First-principles data

Calculations on gaseous RuH(SiH3)(dmbd)(CO)2 (dmbd: 2,3-dimethylbutadiene) with ωB97X-D3(BJ) yield a molecular dipole moment of 2.98 D. With ωB97M-V without VV10//ωB97X-D3(BJ), we obtain for gaseous WO2Me2 (name: dimethyldioxotungsten) a molecular dipole moment of 3.82 D. With scalar-relativistic r²SCAN, we obtain for the La + Pt system (two neutral atoms in free space) (lowest state found, positive when the dipole vector (− to +) points toward Pt) a dipole moment μ at an interatomic distance of 0.9 Å of 0.93 D, a dipole moment μ at an interatomic distance of 1 Å of 0.10 D, a dipole moment μ at an interatomic distance of 1.1 Å of -3.36 D, a dipole moment μ at an interatomic distance of 1.2 Å of -5.20 D, a dipole moment μ at an interatomic distance of 1.3 Å of -6.26 D and a dipole moment μ at an interatomic distance of 1.4 Å of -6.84 D. With ωB97M-V without VV10//ωB97X-D3(BJ), we obtain for gaseous NbCl5(PH3) (name: pentachloro(phosphine)niobium) a molecular dipole moment of 3.53 D. Calculations on gaseous InH2(SMe) with PBE0-D3(BJ) yield a μ of 1.51 D, a HOMO energy, E_HOMO of -6.85 eV, a theoretical E_LUMO − E_HOMO of 5.25 eV, a zero-point correction of 133.0 kJ/mol, a standard molar entropy at 298 K of 333 J/(mol K) and a harmonic vibrational frequency of the most intense IR band of 1851 cm⁻¹. With PBE0-D3(BJ), we obtain for gaseous AlCl2(OEt) a μ of 1.87 D, a HOMO energy, E_HOMO of -8.62 eV, a theoretical E_LUMO − E_HOMO of 7.52 eV, a zero-point correction of 194.4 kJ/mol, a standard molar entropy at 298 K of 394 J/(mol K) and a harmonic vibrational frequency of the most intense IR band of 1202 cm⁻¹. With scalar-relativistic r²SCAN, we obtain for the Si + Os system (two neutral atoms in free space) (lowest state found, positive when the dipole vector (− to +) points toward Os) a dipole moment μ at an interatomic distance of 1.2 Å of 1.64 D, a dipole moment μ at an interatomic distance of 1.3 Å of 0.15 D, a dipole moment μ at an interatomic distance of 1.4 Å of -0.80 D, a dipole moment μ at an interatomic distance of 1.5 Å of -0.25 D, a dipole moment μ at an interatomic distance of 1.6 Å of 0.32 D and a dipole moment μ at an interatomic distance of 1.8 Å of 0.80 D. With ωB97M-V without VV10//ωB97X-D3(BJ), we obtain for gaseous Mo(OAc)3 (name: tris(acetato)molybdenum) a molecular dipole moment of 0.18 D.